Computed values

r2SCAN meta-GGA run on amorphous InZnO_x (In/Zn = 1/5), Zn atom (bonded to 5 O; to 4 O without the defect; 2.36 Å from the defect) at interstitial H (charge -1; as a hydroxyl; nearest metals Zn at 2.4 Å, Zn at 2.4 Å, Zn at 2.6 Å, Zn at 2.8 Å and In at 2.9 Å) (remark: such values missed their lab check; a learned potential made the glass; it may ionize in a larger cell; metals trap two of the electrons, and in HSE06 such forms are almost never as stable as charge +1) finished: C_Q(⁶⁷Zn) = -9.0 MHz, quadrupolar asymmetry = 0.76
r2SCAN meta-GGA run on amorphous In-Zn oxide (In:Zn = 1:2), Zn atom (bonded to 4 O; 3.69 Å from the defect) at an O vacancy holding two H (charge +2; as one H on metal and a hydroxyl; the missing O was bonded to 1 In and 3 Zn; nearest metals Zn at 1.9 Å, Zn at 2.0 Å, In at 2.2 Å, Zn at 2.2 Å and Zn at 2.8 Å) (remark: such values missed their lab check; a learned potential made the glass) finished: C_Q(⁶⁷Zn) = 10.2 MHz, quadrupolar asymmetry = 0.81
r2SCAN meta-GGA run on amorphous GaZnO_x (Ga/Zn = 1/2), Zn atom (bonded to 4 O; 3.21 Å from the defect) at an O vacancy holding two H (charge 0; as two H on metals; the missing O was bonded to 1 Ga and 3 Zn; nearest metals Zn at 2.0 Å, Ga at 2.2 Å, Zn at 2.3 Å, Zn at 2.3 Å and Ga at 3.3 Å) (remark: such values missed their lab check; a learned potential made the glass; the sign means little, as η is near 1) finished: C_Q(⁶⁷Zn) = 31.4 MHz, quadrupolar asymmetry = 0.91